Calculated properties

Within r2SCAN, a neutral interstitial O atom in Ti2CSb (R-3m) (28-atom supercell, referenced to the pure elements) is found to have a formation energy of -2.38 eV.